DFT results

SrLaAuO3 in Cmcm, No. 63 | DFT (r2SCAN) | electron mass (along a): 0.39 m_e | electron mass (along c): 1.9 m_e
Ba4AlBi8 in Pmm2, No. 25 | r²SCAN+rVV10 | formation energy: -0.69 eV/atom
ordered Mg0.25Zn0.75F2 in Cm, No. 8 | DFT (r2SCAN) | electron mass (at 6° from a): 0.54 m_e | electron mass (across that direction): 0.53 m_e
Ac3I2O10 in I4/mmm, No. 139 | DFT (r2SCAN) | net spin moment (with spin-orbit coupling): 0.84 μB per formula unit